Calculated properties

According to r2SCAN meta-GGA, a TiWHf2O8(100) slab (space group No. 44) (10.0 Å thick) has an electronic density of states near the Fermi level (within about 0.2 eV) of 0.170 states/eV per atom. At the LMBJ level, Be substituting for Ni in Ni2SiO4 (space group Fd-3m) (25% Be) shows a total spin magnetic moment of the cell of 6 Bohr magnetons and a largest atomic spin magnetic moment of 1.800 Bohr magnetons. At the DFT (PBEsol) level, a substitutional As impurity at the N site in WC-type WN (1 of 18 replaced) (remark: doubtful) shows a substitutional energy of 3.47 eV. According to DFT (PBEsol), Ga2InAuLa (space group No. 44) has an electronic density of states near the Fermi level (within about 0.2 eV) of 0.283 states/eV per atom. According to r2SCAN meta-GGA, a GeSi5C2(11-20) slab (space group No. 156) (6.7 Å thick) has an electron affinity (EA) of 4.58 eV. At the DFT (PBEsol) level, the (100) surface of Y5SnSe4 (space group I4/m) (13.7 Å film) (remark: doubtful) shows an electronic density of states near the Fermi level (within about 0.2 eV) of 0.448 states/eV per atom. At the DFT-LDA level, a neutral K vacancy in Rb3KH4 (space group Pm-3m) (32-atom cell) shows a largest atomic spin magnetic moment of 0.021 Bohr magnetons. At the optB88-vdW level, Pb substituting for As in Cu3AsS4 (space group I-42m) (1 in 4) shows an electronic density of states near the Fermi level (within about 0.4 eV) of 0.367 states/eV per atom. At the HSE06 hybrid DFT level, a substitutional Si impurity at the As site (site 1 of 5) in AlIn7As5Sb3 (space group No. 6) (1 of 10 replaced) shows a calculated energy separation between the highest filled and lowest empty states of 0.000 eV. At the PBEsol+U level, a substitutional Mn impurity at the Si site in thortveitite (Sc2Si2O7) (space group No. 12) (1 of 6 replaced) shows a total spin magnetic moment of the cell of 3 Bohr magnetons and a largest atomic spin magnetic moment of 2.790 Bohr magnetons. According to DFT (PBEsol), a Mn2TaB4(010) slab (space group No. 71) (7.8 Å thick) has a mean NN distance of 1.949 Å, a film thickness (nucleus to nucleus) of 6.234 Å and a minimum atomic pair distance r_min of 1.751 Å. According to r2SCAN meta-GGA, CaZnOS (space group P63mc) has a mean atomic volume of 17.3 Å3/atom. According to DFT-LDA, a substitutional Fe impurity at the Co site (site 2 of 3) in Sn2Co3Ti2 (space group No. 160) (1 of 12 replaced) has an electronic density of states near the Fermi level (within about 0.4 eV) of 0.661 states/eV per atom, a DOS spin polarization near EF of 19.19 %, a total spin magnetic moment of the cell of 3.217 Bohr magnetons and a largest atomic spin magnetic moment of 0.576 Bohr magnetons. According to r2SCAN meta-GGA, Sn6CuAu2Ni3 (space group No. 162) has a formation energy per atom of -0.16 eV per atom. According to r2SCAN meta-GGA, a substitutional P impurity at the Se site in PtHf6Se2 (space group No. 157) (1 of 12 replaced) has a substitutional energy of -0.97 eV. At the r2SCAN+rVV10 level, CsFeMo2O8 (space group P-3) (remark: not the ground state) shows a largest atomic spin magnetic moment of 4.075 Bohr magnetons.